MN12-SX gives Na$_2$SrSbH (P4/mmm, no. 123) a calculated smallest direct gap of 1.936 eV.
r2SCAN gives ScBiO$_4$ (P2/c, no. 13) (remark: without LO-TO splitting) a highest zone-center phonon frequency of 674 cm⁻¹.
HSE06 predicts that CuAu-ordered copper thiogallate (cell parameters taken from CuAlS$_2$) has a calculated smallest direct gap of 1.846 eV. In experiments on unstrained CuGaS2 (I-42d), the band gap is 2.43 eV.
PBEsol predicts that LuZnSn2 (P4/nmm) has a formation energy of -0.43 eV per atom.
r2SCAN+D3(BJ) predicts that Ti$_3$S$_5$Se (Cm, no. 8) has a density of states within about 0.2 eV of the Fermi level of 0.096 states/eV per atom.
PBEsol gives Mg4CuGa (I422) a bulk modulus of 55 GPa.
HISS predicts that ZnGaAlO$_4$ (I$\bar{4}$, no. 82) has a highest zone-centre vibration of the computed cell of 782.2 cm⁻¹.
r2SCAN predicts that PbCdSn$_2$Se$_4$ (P2/m, no. 10) (+0.75% uniaxial deformation along [100]) has a longest distance from Sn to its first shell of neighbours of 3.062 Å.
PBEsol predicts that PdPt$_5$Cu$_2$ (I4/mmm, no. 139) has a bulk modulus of 250 GPa.
MACE-MPA-0 (machine-learned potential) gives ZrSn$_6$ (Fm$\bar{3}$m, no. 225) a bulk modulus of 63 GPa.
r2SCAN gives CoAgTe$_4$ (P2/m, no. 10) (at a pressure of 1 GPa) a lowest optical phonon at the zone centre (negative if imaginary) of 60.78 cm⁻¹.
PBEsol0+SOC gives PbHg$_2$ZnS$_4$ (I$\bar{4}$2m, no. 121) a volume of 25.1 Å³ per atom.
mBEEF gives In$_4$BAs$_2$PSb$_2$ (Cm, no. 8) (remark: doubtful: it includes the strain energy of another functional's geometry) a formation energy of -0.09 eV per atom.
HSE06 gives CaSnAs$_2$O$_8$ (C2/m, no. 12) a volume of 13.8 Å³ per atom.
HSE06 gives gamma′-Ni$_3$Ga a net magnetic moment of 0.31 μB per atom. As measured, Ni3Ga (Pm-3m) has a saturation moment per atom of 0.029 μB (doped with 0.1 at.% Fe; printed per Fe atom, magnetization).
PBEsol predicts that SrCuSn3 (I4mm) (on the lattice of SrCuGe3) has a density of states within about 0.2 eV of the Fermi level of 0.193 states/eV per atom, a Drude plasma energy (mean over directions) of 5.242 eV, a Drude plasma energy (in the basal plane) of 6.166 eV, a Drude plasma energy (along c) of 2.527 eV, a resistivity times mean free path, ρλ (mean over directions) of 21.29 10⁻¹⁶ Ω m² and a resistivity times mean free path, ρλ (in the basal plane) of 15.97 10⁻¹⁶ Ω m².